Calculated properties

MnC₆N₂H₄Br₂ (P2₁, #4)
functional: r2SCAN+rVV10
n(H 1s) per atom summed over filled states: 0.6
normalized first moment of the occupied H 1s projected density of states about the VBM: -6.88 eV
n(Br 4p) per atom summed over filled states: 5.6
normalized first moment of the occupied Br 4p projected density of states about the VBM: -2.24 eV

La₄Mn₅Si₄O₂₂ (C2/m, #12)
functional: r2SCAN+U
n(Si 3p) per atom summed over filled states: 0.9
normalized first moment of the occupied Si 3p projected density of states about the VBM: -5.84 eV
n(O 2p) per atom summed over filled states: 5.0
normalized first moment of the occupied O 2p projected density of states about the VBM: -4.07 eV

MnTa2O6 (Pbcn)
functional: r2SCAN+U
n(Mn 3d) per atom summed over filled states: 5.1
normalized first moment of the occupied Mn 3d projected density of states about the VBM: -2.06 eV
n(Ta 5d) per atom summed over filled states: 2.3
normalized first moment of the occupied Ta 5d projected density of states about the VBM: -4.90 eV
n(O 2p) per atom summed over filled states: 4.9
normalized first moment of the occupied O 2p projected density of states about the VBM: -3.73 eV

Tb₄Si₃S₁₂ (P2₁/c, #14)
functional: DFT (r2SCAN)
n(Tb 5d) per atom summed over filled states: 1.7
n(Si 3p) per atom summed over filled states: 2.2
n(S 3p) per atom summed over filled states: 4.7
normalized first moment of the occupied S 3p projected density of states about the VBM: -2.23 eV

VP2O6 (C2/c)
functional: r2SCAN+U
n(V 3d) per atom summed over filled states: 3.5
normalized first moment of the occupied V 3d projected density of states about the VBM: -0.78 eV
n(P 3p) per atom summed over filled states: 0.9
normalized first moment of the occupied P 3p projected density of states about the VBM: -8.33 eV
n(O 2p) per atom summed over filled states: 4.8
normalized first moment of the occupied O 2p projected density of states about the VBM: -6.10 eV

HfOsSi (Ima2, #46)
functional: DFT (r2SCAN)
n(Hf 5d) per atom summed over filled states: 3.1
occupied Hf 5d band center relative to the Fermi level: -3.20 eV
n(Os 5d) per atom summed over filled states: 7.1
occupied Os 5d band center relative to the Fermi level: -3.04 eV
n(Si 3p) per atom summed over filled states: 2.9
occupied Si 3p band center relative to the Fermi level: -4.21 eV

Ru₂Zn₃Sn₂ (Pnma, #62)
functional: DFT (r2SCAN)
n(Sn 5p) per atom summed over filled states: 2.9
occupied Sn 5p band center relative to the Fermi level: -3.51 eV

CsGeTaS₅ (P-1, #2)
functional: r2SCAN+rVV10
n(Cs 5p) per atom summed over filled states: 6.0
normalized first moment of the occupied Cs 5p projected density of states about the VBM: -7.18 eV
n(Ge 4s) per atom summed over filled states: 1.2
normalized first moment of the occupied Ge 4s projected density of states about the VBM: -9.58 eV
n(Ge 4p) per atom summed over filled states: 2.2
n(Ta 5d) per atom summed over filled states: 3.5

Cs₂K₂IrO₆ (C2/m, #12)
functional: DFT (r2SCAN)
n(O 2p) per atom summed over filled states: 4.9
normalized first moment of the occupied O 2p projected density of states about the VBM: -2.47 eV

ordered Cs₀.₅Rb₀.₅I (P4/mmm, #123)
functional: r2SCAN+rVV10
n(Cs 5p) per atom summed over filled states: 6.0
normalized first moment of the occupied Cs 5p projected density of states about the VBM: -7.45 eV
n(Rb 4p) per atom summed over filled states: 6.0
normalized first moment of the occupied Rb 4p projected density of states about the VBM: -10.02 eV
n(I 5p) per atom summed over filled states: 5.7
normalized first moment of the occupied I 5p projected density of states about the VBM: -0.82 eV

Na3GeSe3 (P21/c)
functional: r2SCAN+rVV10
n(Ge 4s) per atom summed over filled states: 1.3
normalized first moment of the occupied Ge 4s projected density of states about the VBM: -9.01 eV
n(Ge 4p) per atom summed over filled states: 2.4
n(Se 4p) per atom summed over filled states: 4.9
normalized first moment of the occupied Se 4p projected density of states about the VBM: -1.60 eV

ordered Zr₀.₅Ti₁.₅Ru (P4/mmm, #123)
functional: DFT (r2SCAN)
n(Zr 4d) per atom summed over filled states: 3.4
occupied Zr 4d band center relative to the Fermi level: -1.32 eV
n(Ti 3d) per atom summed over filled states: 2.8
occupied Ti 3d band center relative to the Fermi level: -2.05 eV
n(Ru 4d) per atom summed over filled states: 7.4
occupied Ru 4d band center relative to the Fermi level: -2.90 eV

C₈H₈N₂O₄S₂ (P2₁/c, #14)
functional: r2SCAN+rVV10
n(N 2p) per atom summed over filled states: 3.1
normalized first moment of the occupied N 2p projected density of states about the VBM: -6.06 eV
n(S 3p) per atom summed over filled states: 4.3
normalized first moment of the occupied S 3p projected density of states about the VBM: -1.29 eV

ScHfCuZn (P4mm, #99)
functional: DFT (r2SCAN)
n(Sc 3d) per atom summed over filled states: 2.0
occupied Sc 3d band center relative to the Fermi level: -1.82 eV
n(Hf 5d) per atom summed over filled states: 3.4
occupied Hf 5d band center relative to the Fermi level: -2.10 eV
n(Cu 3d) per atom summed over filled states: 9.6
occupied Cu 3d band center relative to the Fermi level: -3.49 eV

C₈H₁₀F₃N₃O₄ (P1, #1)
functional: r2SCAN+rVV10
n(N 2p) per atom summed over filled states: 3.7
normalized first moment of the occupied N 2p projected density of states about the VBM: -6.60 eV
n(F 2p) per atom summed over filled states: 5.1
normalized first moment of the occupied F 2p projected density of states about the VBM: -5.98 eV

SrPdTe (P6₃/mmc, #194)
functional: r2SCAN+rVV10
n(Pd 4d) per atom summed over filled states: 9.6
normalized first moment of the occupied Pd 4d projected density of states about the VBM: -3.23 eV
n(Te 5s) per atom summed over filled states: 1.7
normalized first moment of the occupied Te 5s projected density of states about the VBM: -12.66 eV
n(Te 5p) per atom summed over filled states: 4.9
normalized first moment of the occupied Te 5p projected density of states about the VBM: -4.24 eV